Computed values

* WMo3Se7Te [Pm], neutral H interstitial, 24-atom cell, from the pure elements: r2SCAN+D3(BJ) formation energy 1.01 eV
* BiSO(100) surface [I4/mmm], 7.8 Å thick layer: DFT (PBEsol) calculated smallest direct gap 0.818 eV